DFT results

Calculations on SiCl2OC(CH3)(CHC(CH3)(O)) adsorbed on Ru/Si-terminated CsCl-type RuSi(110) with rev-vdW-DF2 yield an O-Si bond length of the adsorbed species of 1.70 Å and a largest Si-Cl bond length inside the adsorbate of 2.19 Å.